{"formula": "AgGaO2", "sg": "Pna21", "xc": "DFT (r2SCAN)", "ω_max [cm^-1]": 765, "highest Γ-point LO phonon wavenumber [cm^-1]": 762, "arithmetic mean of the phonon frequencies [cm^-1]": 300, "Debye temperature from the first moment of the phonon density of states [K]": 575, "largest frequency gap in the phonon band structure [cm^-1]": 150, "zero-point energy (ZPE) [meV/atom]": 55.8}
{"formula": "FeAsP", "sg": "Pmn21", "xc": "DFT (r2SCAN)", "ω_max [cm^-1]": 478, "highest Γ-point LO phonon wavenumber [cm^-1]": 478, "arithmetic mean of the phonon frequencies [cm^-1]": 281, "Debye temperature from the first moment of the phonon density of states [K]": 540, "largest frequency gap in the phonon band structure [cm^-1]": 0, "zero-point energy (ZPE) [meV/atom]": 52.3}
{"formula": "NaMo2(PO4)3", "sg": "C2", "xc": "r2SCAN+U", "ω_max [cm^-1]": 1241, "highest Γ-point LO phonon wavenumber [cm^-1]": 1241, "arithmetic mean of the phonon frequencies [cm^-1]": 478, "Debye temperature from the first moment of the phonon density of states [K]": 917, "largest frequency gap in the phonon band structure [cm^-1]": 219, "zero-point energy (ZPE) [meV/atom]": 88.9}
{"formula": "TcBe22", "sg": "Fd-3m", "xc": "DFT (r2SCAN)", "ω_max [cm^-1]": 919, "arithmetic mean of the phonon frequencies [cm^-1]": 494, "Debye temperature from the first moment of the phonon density of states [K]": 948, "largest frequency gap in the phonon band structure [cm^-1]": 0, "zero-point energy (ZPE) [meV/atom]": 91.9, "specific isochoric heat capacity c_v at T = 298 K [J g⁻¹ K⁻¹]": 1.23}
{"formula": "ordered BaTe0.5S0.5", "sg": "#166", "xc": "r2SCAN+rVV10", "ω_max [cm^-1]": 223, "highest Γ-point LO phonon wavenumber [cm^-1]": 223, "arithmetic mean of the phonon frequencies [cm^-1]": 105, "Debye temperature from the first moment of the phonon density of states [K]": 202, "largest frequency gap in the phonon band structure [cm^-1]": 0, "zero-point energy (ZPE) [meV/atom]": 19.6}
{"formula": "CsAuPSeS2", "sg": "#12", "xc": "r2SCAN+rVV10", "ω_max [cm^-1]": 545, "highest Γ-point LO phonon wavenumber [cm^-1]": 541, "arithmetic mean of the phonon frequencies [cm^-1]": 197, "Debye temperature from the first moment of the phonon density of states [K]": 379, "largest frequency gap in the phonon band structure [cm^-1]": 96, "zero-point energy (ZPE) [meV/atom]": 36.7}
{"formula": "Ba5P2O2", "sg": "#69", "xc": "r2SCAN+rVV10", "ω_max [cm^-1]": 390, "arithmetic mean of the phonon frequencies [cm^-1]": 143, "Debye temperature from the first moment of the phonon density of states [K]": 275, "largest frequency gap in the phonon band structure [cm^-1]": 0, "zero-point energy (ZPE) [meV/atom]": 26.6, "specific isochoric heat capacity c_v at T = 298 K [J g⁻¹ K⁻¹]": 0.272}
{"formula": "Ti2O(PO4)2", "sg": "#2", "xc": "DFT (r2SCAN)", "ω_max [cm^-1]": 1235, "highest Γ-point LO phonon wavenumber [cm^-1]": 1229, "arithmetic mean of the phonon frequencies [cm^-1]": 497, "Debye temperature from the first moment of the phonon density of states [K]": 954, "largest frequency gap in the phonon band structure [cm^-1]": 104, "zero-point energy (ZPE) [meV/atom]": 92.5}
{"formula": "RbNbOBr4", "sg": "C2", "xc": "r2SCAN+rVV10", "ω_max [cm^-1]": 921, "highest Γ-point LO phonon wavenumber [cm^-1]": 822, "arithmetic mean of the phonon frequencies [cm^-1]": 164, "Debye temperature from the first moment of the phonon density of states [K]": 315, "largest frequency gap in the phonon band structure [cm^-1]": 411, "zero-point energy (ZPE) [meV/atom]": 30.6}
{"formula": "CuGa3As2Se2", "sg": "#115", "xc": "DFT (r2SCAN)", "remark": "may be too low, without LO-TO splitting", "ω_max [cm^-1]": 285}
{"formula": "ordered Hg0.75Zn0.25S", "sg": "#215", "xc": "r2SCAN+rVV10", "ω_max [cm^-1]": 314, "arithmetic mean of the phonon frequencies [cm^-1]": 164, "Debye temperature from the first moment of the phonon density of states [K]": 315, "largest frequency gap in the phonon band structure [cm^-1]": 66, "zero-point energy (ZPE) [meV/atom]": 30.5, "specific isochoric heat capacity c_v at T = 298 K [J g⁻¹ K⁻¹]": 0.233}
{"formula": "Ga3AsTeSe2", "sg": "Cm", "xc": "r2SCAN+rVV10", "ω_max [cm^-1]": 297, "highest Γ-point LO phonon wavenumber [cm^-1]": 297, "arithmetic mean of the phonon frequencies [cm^-1]": 157, "Debye temperature from the first moment of the phonon density of states [K]": 301, "largest frequency gap in the phonon band structure [cm^-1]": 9, "zero-point energy (ZPE) [meV/atom]": 29.2}
{"formula": "SrCa2S3", "sg": "P-3m1", "xc": "DFT (r2SCAN)", "ω_max [cm^-1]": 333, "highest Γ-point LO phonon wavenumber [cm^-1]": 333, "arithmetic mean of the phonon frequencies [cm^-1]": 186, "Debye temperature from the first moment of the phonon density of states [K]": 357, "largest frequency gap in the phonon band structure [cm^-1]": 0, "zero-point energy (ZPE) [meV/atom]": 34.6}
{"formula": "HfVSi", "sg": "#129", "xc": "DFT (r2SCAN)", "ω_max [cm^-1]": 396, "arithmetic mean of the phonon frequencies [cm^-1]": 245, "Debye temperature from the first moment of the phonon density of states [K]": 470, "largest frequency gap in the phonon band structure [cm^-1]": 24, "zero-point energy (ZPE) [meV/atom]": 45.6, "specific isochoric heat capacity c_v at T = 298 K [J g⁻¹ K⁻¹]": 0.255}
{"formula": "monoclinic Cu2GeS3", "xc": "DFT (r2SCAN)", "ω_max [cm^-1]": 408, "highest Γ-point LO phonon wavenumber [cm^-1]": 408, "arithmetic mean of the phonon frequencies [cm^-1]": 208, "Debye temperature from the first moment of the phonon density of states [K]": 398, "largest frequency gap in the phonon band structure [cm^-1]": 65, "zero-point energy (ZPE) [meV/atom]": 38.6, "measured": "Debye temperature = 254 K (300 K)"}
{"formula": "MgCrTiS4", "sg": "Imma", "xc": "DFT (r2SCAN)", "remark": "has imaginary modes; may be too low, without LO-TO splitting", "ω_max [cm^-1]": 398}